Computed values

According to PBEsol on HSE06 geometries, an aluminum vacancy (V_Al) in theta-alumina (charge -2, spin 1/2, on the Al site with 4 O at a mean 1.77 Å, about Cs symmetry, nucleus: Al with 4 O at 1.73 to 1.77 Å, 3.18 Å from the atom with the most spin) has a ²⁷Al quadrupolar coupling constant of -5.43 MHz and a N↑ − N↓ in the atom's Voronoi cell of 0.000 electrons.
At the r²SCAN on HSE06 geometries level, germanium at the aluminum position (Ge_Al) in AlN (aluminum nitride) (charge 0, spin 1/2, about Cs symmetry, nucleus: Al with 4 N at 1.86 to 1.89 Å, 3.2 Å from the atom with the most spin) (remark: this charge is never the stable one) shows a ²⁷Al quadrupolar coupling constant of 1.65 MHz and a N↑ − N↓ in the atom's Voronoi cell of 0.014 electrons.